Computed values

Calculations on PF₃* → PF₂* + F* on the Si-terminated tetragonal MoSi₂(112) surface with harmonic transition-state theory on optB88-vdW//rev-vdW-DF2 (remark: the same calculation in rev-vdW-DF2 missed its lab check on barriers) yield a base-10 logarithm of the forward reaction rate constant in s⁻¹ at 200 °C of 12.0, a base-10 logarithm of the forward reaction rate constant in s⁻¹ at 300 °C of 12.1, a base-10 logarithm of the forward reaction rate constant in s⁻¹ at 400 °C of 12.2, a log10 of the site-normalized backward rate constant in s⁻¹ at unit coverages, 300 °C of -1.0 and a log₁₀ of the surface reaction probability per collision from the gas phase at 300 °C of -2.1. Calculations on the reaction Ni(tmeda)Cl* → NiCl* + tmeda* on Si-terminated NiSi2(111) (tmeda: tetramethylethylenediamine) with harmonic transition-state theory on RPBE//rev-vdW-DF2 (remark: the barrier may be far too high, as the path may not begin at the reactant's lowest pose) yield a base-10 logarithm of the forward reaction rate constant in s⁻¹ at 200 °C of 4.8, a base-10 logarithm of the forward reaction rate constant in s⁻¹ at 300 °C of 6.2, a base-10 logarithm of the forward reaction rate constant in s⁻¹ at 400 °C of 7.2 and a log10 of the site-normalized backward rate constant in s⁻¹ at unit coverages, 300 °C of 5.8.